DFT results

compound, space group, method, formation energy [eV/atom]
Ga₄NiCo₂, "I4/mmm, tetragonal", r2SCAN, -0.2
Ti₂Ge, "P6₃/mmc, hexagonal", r2SCAN, -0.6
Sc2ZrSnO6, R3, r2SCAN, -3.2
VRh2Ir, Cmcm, r2SCAN, -0.5
GeVO4, P-421m, r2SCAN+U, -2.2
LiMnSe2, Pnnm, r2SCAN, -1.0
Mn2Ir, Cmmm, r2SCAN, -0.4
NiAs-type titanium monoarsenide, -, r2SCAN+rVV10, -1.1
TaZrInN₄, "P4₁22, tetragonal", r2SCAN, -1.0
GaFeGe₂, "R-3m, rhombohedral", r2SCAN, 0.0
FeZn₃O₄, "Pmc2₁, orthorhombic", r2SCAN+U, -1.6
IrMn₃H, "P-4m2, tetragonal", r2SCAN, -0.2
Fe4Pt3O12, P63/mmc, r2SCAN+U, -1.1
SnSe₇, "C2, monoclinic", r2SCAN+rVV10, 0.0
Ti₂ZrO₅, "P2₁/c, monoclinic", r2SCAN+U, -3.4
MnV2S4, C2/m, r2SCAN+rVV10, -1.2
Ta2MoO7, P21/c, r2SCAN+U+rVV10, -2.8
Zn₂Cu₃O₅, "C2, monoclinic", r2SCAN, -1.0
CsK2LiGe3Si, Pnma, r2SCAN, -0.3
CsCuZnF6, Cm, r2SCAN+U, -2.3
PbSr₂BaO, "P4/mmm, tetragonal", r2SCAN+rVV10, -1.7
CoFe₃NbSc, "R3m, rhombohedral", revTPSS, -0.2
CrAu5, P-3m1, r2SCAN, 0.0
Cu₃GdO₃, "Pnna, orthorhombic", r2SCAN, -1.6